First-principles data

| formula | space group | case | expt. | functional | result |
|---|---|---|---|---|---|
| Y₅S₇ | C2/m, no. 12 | - | - | r2SCAN, from the optical spectrum | free-carrier plasma energy 2.15 eV |
| LiMgRh3Zn | P-6 | - | - | r²SCAN | net spin moment 0.0 Bohr magnetons per atom |
| Cs₂TiGe₃O₉ | P6₃/m, no. 176 | gap: G0W0 | - | the Bethe-Salpeter equation (on r2SCAN's bands) | Bethe-Salpeter binding energy E_b of the first singlet exciton 1.472 eV; energy offset ΔE of the lowest optically bright exciton from the lowest singlet state 265 meV; energy difference ΔE between the first non-dark singlet state and the lowest singlet state 265 meV; total oscillator strength of the first bright excitonic transition 0.15 per nm³; lowest bright exciton oscillator strength for optimally polarised light 0.4 per nm³; exciton singlet–triplet splitting 178.6 meV |
| LaBr4O2(ClO2) | Pc | - | - | r2SCAN+rVV10 | min ω_opt(Γ) 40 cm-1; frequency of the highest optical mode at the Γ point (LO–TO splitting included) 800 cm-1 |
| Cs₂SrHfO₄ | Pc, no. 7 | - | - | r²SCAN | theoretical minimum direct energy gap 3.69 eV |
| rhombohedral LaNiO₃ | - | - | - | r²SCAN | net spin moment 0.2 Bohr magnetons per atom |
| NaSc(SO₄)₂ | P3, no. 143 | - | - | r2SCAN+rVV10 | formation energy per atom -2.2 eV per atom |
| Hg₄TaCl₆ | C2/m, no. 12 | - | - | r2SCAN+rVV10 | crystallographic density D_x 7.28 g/cm³; cohesive energy per atom 2.77 eV per atom; electronic DOS g(E_F) 0.124 per eV per atom |
| YBe₄Al₈ | I4/mmm, no. 139 | - | - | r²SCAN | crystallographic density D_x 3.00 g/cm³; cohesive energy per atom 3.73 eV per atom; electronic DOS g(E_F) 0.379 per eV per atom |
| LiSr₃NbN₄ | Pnna, no. 52 | - | - | r²SCAN | theoretical Kane energy E_P of the lowest direct interband transition 0.04 eV |
| Ca₃Ag₃Sb₂P | P6̄2m, no. 189 | - | - | r²SCAN | theoretical VBM–CBM gap 0.0 eV |
| V₂O₅ | P2₁/m, no. 11 | temperature: 300 | V2O5 (Pmmn): thermal conductivity = 4.4 W/(m K) (298 K) | Boltzmann equation in r2SCAN+rVV10 | average lattice thermal conductivity at 300 K from the Boltzmann transport equation with r2SCAN 3.16 W m-1 K-1 |
| LiAs₃O₄Cl₂ | Cc, no. 9 | - | - | r2SCAN+rVV10 | net spin moment 0.0 Bohr magnetons per atom |
| BaSrSnO₄ | I4mm, no. 107 | - | - | HSE06 | theoretical minimum direct energy gap 4.85 eV; theoretical E_g (with SOC) 4.51 eV; crystallographic density D_x 6.21 g/cm³; E_hull (compound itself excluded from the hull) 16 meV atom⁻¹ |
| Cu3Zr5Te12 | P2/m | - | - | r²SCAN | crystallographic density D_x 6.02 g/cm³; E_hull (compound itself excluded from the hull) 18 meV atom⁻¹; cohesive energy per atom 4.19 eV per atom; electronic DOS g(E_F) 0.18 per eV per atom |
| BaRuP | P4/nmm, no. 129 | - | - | r2SCAN+rVV10 | largest local moment 0.02 Bohr magnetons; saturation magnetisation μ_0M_s 0.02 T; unsigned degree of spin polarisation at E_F 23 % |